{"formula": "reaction Al(iPr-amd)Cl2* → Al(iPr-amd)Cl* + Cl* on Al/Cu-terminated θ-CuAl2(101)", "case": "iPr-amd: N,N'-diisopropylacetamidinate", "xc": "r2SCAN+rVV10//rev-vdW-DF2", "remark": "the same calculation in rev-vdW-DF2 missed its lab check", "activation energy from the adsorbed reactant [eV]": 0.07, "transition-state energy relative to the gas-phase reactant [eV]": -1.29}